| formula | symmetry | system | method | remark | result |
|---|---|---|---|---|---|
| CsPSSe2 | Immm | - | DFT (PBEsol) | doubtful | static εr 7 |
| Sr-Mg-Ti-Pt compound SrMgTiPt2 | I-4m2 | - | r2SCAN meta-GGA | - | resistivity ρ at 300 K 53 uOhm cm |
| ZrGe2S5Te | Cm | - | vdW-DF3-opt1 | - | E_form -0.6 eV/atom |
| beta-MoO3 | P21/c | - | HSE06 hybrid DFT | - | Γ-point frequency of the computational cell's topmost phonon branch 1074 cm⁻¹ |
| ScGeSe3 | Cmc21 | ε_biax = -0.5% in the (010) plane | r2SCAN+rVV10 | - | density of states N(E) averaged over approximately EF ± 0.2 eV 0.230 states/eV per atom; strain energy Es 0.471 meV per atom; half-trace of the in-plane stress tensor (compression negative) -0.604 GPa |
| BeZn2STeSe | C2 | - | PBEsol+D3 | doubtful: it includes the strain energy of another functional's geometry | E_form -0.6 eV/atom |
| Ga3AlAs4 | Amm2 | - | r2SCAN meta-GGA | - | Γ-point frequency of the computational cell's topmost phonon branch 368.1 cm⁻¹ |
| SrBiAsO6 | P312 | ε_biax = +2.4% in the (0001) plane | PET-OMAD-S (machine-learned potential) | - | V/N 15 A^3/atom |